DFT results

According to DFT (r2SCAN), a terminal O with a dangling bond, attached to one Si, near the interface of SiO2 on Si(001) in model 3 (5.4 Å into the a-SiO2 from interface 1) (remark: one site in one model; shallow levels aren't counted) has a stable charge q for E_V ≤ E_F ≤ E_C of Si of -1 e.